First-principles data

Q: What does r2SCAN meta-GGA give for orthorhombic Sr3In5 (space group Cmcm, No. 63)?
A: The CIELAB lightness L* is 81, the CIELAB a* is -4, the CIE b* is -1 and the metric chroma C*_ab is 4.

Task: estimate the r2SCAN+U result for CaCo3V4O12 (space group P1).
Answer: principal EFG component V_zz at the Ca site -0.72 ×10²¹ V/m², calcium electric field gradient (EFG) asymmetry parameter 0.38, absolute value of the nuclear quadrupole coupling constant of calcium 0.714 MHz and highest Ca NQR frequency 0.151 MHz